| Compound | System | Theory | Remark | C_Q (e²qQ/h) of ¹¹⁵In [MHz] |
|---|---|---|---|---|
| amorphous InGaZnO4 of low density (4.75 g/cm³) | In atom (bonded to 5 O; 3.82 Å from the defect) at an O vacancy holding one H (charge +1; as H on metal; the missing O was bonded to 2 In and 1 Ga; nearest metals Ga at 1.7 Å, In at 2.1 Å, Zn at 3.3 Å, In at 3.4 Å and In at 3.6 Å) | HSE06 on r2SCAN geometries | such values missed their lab check, which had only other elements; a learned potential made the glass; includes a lasting rearrangement of the glass | -113 |